Crystal  Space group  Method  Formation enthalpy [eV per atom]
BaPt₄Zn₆  P-6m2, hexagonal  r²SCAN  -0.56
CaLaAgS₃  Cmcm, orthorhombic  r²SCAN  -1.81
Ca₂Ir₄GaSi₃  P-4m2, tetragonal  r²SCAN  -0.93
HfZrZn4  F-43m  r²SCAN  -0.33
Ta₂V₃Mn  P6₃/mmc, hexagonal  r²SCAN  -0.17
Sr₂BiSbS₅  Cmc2₁, orthorhombic  r2SCAN+rVV10  -1.24
CaAu₈Sn₂  Immm, orthorhombic  r²SCAN  -0.24
(C₈H₁₄N₂)Br₂  P-1, triclinic  r2SCAN+rVV10  -0.24
C17H14ClCuN5O2  P-1  r2SCAN+rVV10  -0.12
Cs₃BaHg₂Cl₉  P-3m1, trigonal  r2SCAN+rVV10  -1.87
SrMgAu  P-62m  r²SCAN  -0.61
Hf₃Ni₄As₄  I-42m, tetragonal  r²SCAN  -0.76
Ca₁₆Mg₁₂Al  Cm, monoclinic  r²SCAN  -0.04
RbCaTaS4  P21/m  r2SCAN+rVV10  -1.63
Co₅MnSe₈  F-43m, cubic  r²SCAN  -0.41
C₄H₄BaO₆ (barium tartrate)  P2₁/c, monoclinic  r2SCAN+rVV10  -1.27